Simulation summary

* PtPd5Fe2 (space group I4/mmm, tetragonal): HSE formation energy referenced to the Pm-3m phases of FePt3 and FePd3 -5.219 meV per atom, ν_VRH 0.331, isotropic aggregate VP 4.902 km s⁻¹, shear sound speed (polycrystalline) 2.466 km s⁻¹, Debye temperature derived from elastic moduli 337.6 K